First-principles data

compound; symmetry; functional; magnetic moment per atom [Bohr magnetons per atom]
MnCoZn2; I4/mmm; DFT (LDA); 1.00
Ti2FePtNi4Pd4; P1; DFT-r2SCAN; 0.43